We ran r2SCAN+rVV10 on BaAg2SnSe3S (space group P1) and found that its EFG V_zz (Ba) is -2.43 ×10²¹ V/m², its quadrupole asymmetry parameter for barium is 0.58, its magnitude of the Ba quadrupole coupling constant is 13.8 MHz, its maximum barium nuclear quadrupole resonance (NQR) frequency is 7.30 MHz, its EFG V_zz (Sn) is -1.41 ×10²¹ V/m² and its quadrupole asymmetry parameter for tin is 0.33.